Computed values

Co substituting for Al at the RuAl(110)/N-terminated TiN(111) coincidence interface (one solute per 1.64 nm² of interface, lattice-matched at 13:21 surface cells with a 11.3° twist, mismatch strain of 1.7% and -1.2% taken up by TiN) was studied in RPBE (remark: not checked against measurements; an idealized interface, with no sites tried inside the TiN), where its segregation energy from a substitutional site in bulk RuAl (negative if bound) (most stable site) equals -0.12 eV.